rhombohedral barium titanate was studied in DFT (PBEsol), where its static permittivity equals 48.8. Experimentally, it has a static permittivity of 500 (trigonal, 173 to 203 K, approximate, below 1e8 Hz).
Within DFT (PBEsol), YLuSi<sub>2</sub>O<sub>7</sub> [C2] (+1% uniaxial strain along [001]) is found to have a lattice constant a of 6.764 Å, a lattice constant b of 8.815 Å, a lattice constant c of 4.773 Å, a density of 5.153 g/cm³, a mean distance to the nearest neighbour of 1.741 Å and a shortest distance from Si to its first shell of neighbours of 1.635 Å.
Ti2Co3Al3 [P-4m2] (+1.5% biaxial strain in the (001) plane) was studied in DFT (PBE), where its density of states within about 0.2 eV of the Fermi level equals 1.001 states/eV per atom, its energy relative to the unstrained cell equals 3.170 meV/atom and its mean in-plane stress, positive in tension equals 2.407 GPa.
Within DFT (PBE), HZO [Pmmn] is found to have a calculated band gap of 4.24 eV.
Within LAK, WGeSi [Cmcm] (+2% biaxial strain in the (010) plane) is found to have an energy relative to the unstrained cell of 16.33 meV/atom and a mean in-plane stress, positive in tension of 8.833 GPa.
Within DFT (r2SCAN), WPt [P4/mmm] is found to have a calculated band gap of 0.00 eV.
PtSeTe [P3m1] (at 1.5 GPa) was studied in DFT (PBE), where its density of states within about 0.2 eV of the Fermi level equals 0.333 states/eV per atom and its mean Fermi velocity equals 5.292 10⁵ m/s.
Within SevenNet-l3i5 (machine-learned potential), Sr<sub>2</sub>GeVO<sub>6</sub> [P-3m1] is found to have a lowest optical phonon at the zone centre (negative if imaginary) of -101.1 cm⁻¹.